DFT results

When PtCu5Ti4 (P3m1) is calculated with HSE, the calculated E_g is 0.00 eV.
We ran LDA on Ba2CuFeO3S (P4/nmm) and found that its calculated E_g is 0.00 eV.
We ran HSE06+D3(BJ) on Ge2SnSSe5 (Cm) and found that its calculated E_g is 0.84 eV.
We ran HSE on Hf3IrPdIn3 (P-6) and found that its calculated E_g is 0.00 eV.
When tetragonal scheelite BiVO4 (I4_1/a) (+1.6% (001) biaxial strain, out-of-plane dimension fixed) is calculated with DSH, the calculated E_g is 4.15 eV.
When Pb4CdSe2Te3 (I4mm) is calculated with r²SCAN+rVV10, the calculated E_g is 0.38 eV.
When W3Se3S2Te (Cm) (+2.25% shear strain between [100] and [010]) is calculated with r²SCAN+D3(BJ), the calculated E_g is 0.89 eV.
We ran N12 on Al6BAs7 (R3m) and found that its calculated E_g is 0.36 eV.
When a nanosheet of ZrSnSSe3 (ε_yy = +2%, other strain components zero, y in-plane and ⊥ shortest lattice vector) is calculated with GGA-PBEsol, the calculated E_g is 0.00 eV.
We ran HSE on BaPd2Zn (Pmmn) and found that its calculated E_g is 0.00 eV.
We ran GGA-PBEsol on Ta5Cr4 (I4/mmm) (on the lattice of Ta5W4) and found that its calculated E_g is 0.00 eV.
When GeSi5 (P2/c) (+3% (001) biaxial strain, out-of-plane dimension fixed) is calculated with HSE, the calculated E_g is 0.87 eV.
When Ca4Mg2As2BiSb (Cm) (ε_[001] = +1%, uniaxial) is calculated with HSE, the calculated E_g is 1.56 eV.
We ran r²SCAN+SOC on Mg2Ge2P3As (Amm2) (P1 configuration, 50% heteroatomic pairs) and found that its calculated E_g is 0.00 eV.
When Mg2Pt4AlGa3 (C2) is calculated with r²SCAN, the calculated E_g is 0.00 eV.
When In4Al2Sb3As3 (P3m1) is calculated with LDA, the calculated E_g is 0.00 eV.
When Sn2BiNbO6 (R3) (ε_[11-20] = +4.5%, uniaxial) is calculated with evGW@r²SCAN, the calculated E_g is 3.51 eV.
When Pt2NiGa (P4/mmm) is calculated with PBEsol+DMFT, the calculated E_g is 0.00 eV.
When Ti3Ir2NiIn2Si (Amm2) is calculated with GGA-PBEsol, the calculated E_g is 0.00 eV.
We ran GAM on HfRuRhIn (P-43m) (+3% biaxial strain in the (111) plane) and found that its calculated E_g is 0.00 eV.
When InB3N2P2 (Pmm2) (biaxial ε_∥ = -1.5%, (010) plane) is calculated with AK13, the calculated E_g is 0.00 eV.
We ran optB88-vdW on Ni2ZrSnO6 (R3) (non-spin-polarized) and found that its calculated E_g is 0.00 eV.
When W2Mo2Ni (P1) is calculated with HSE, the calculated E_g is 0.00 eV.
We ran HSE on Hg2CdSeTe2 (P3m1) and found that its calculated E_g is 0.17 eV.
We ran HSE on TiZrVTe6 (Cm) (+1.6% (001) biaxial strain, out-of-plane dimension fixed) and found that its calculated E_g is 0.00 eV.
We ran evGW@r²SCAN on Pb3GeSe4 (I4/mmm) (fixed Pb3SnSe4 cell) and found that its calculated E_g is 0.67 eV.
We ran HSE on LaTeF (P4/nmm) and found that its calculated E_g is 1.10 eV.
When C8H20Cl4Se2Sn (P2_1/c) (at a pressure of 1 GPa) is calculated with HSE06+D3(BJ), the calculated E_g is 3.70 eV.
When SrRu2Ga5 (Immm) (strained +4.5% in shear between [010] and [100]) is calculated with HSE, the calculated E_g is 0.00 eV.
When NiPdSi2O8 (Imm2) is calculated with PBEsol+DMFT, the calculated E_g is 0.73 eV.
We ran HSE06+D3 on C4H20B4Cl2N2O6 (P-1) and found that its calculated E_g is 5.42 eV.
When Li2HCl (R-3m) (biaxial ε_∥ = +2%, (0001) plane) is calculated with vdW-DF-cx, the calculated E_g is 4.04 eV.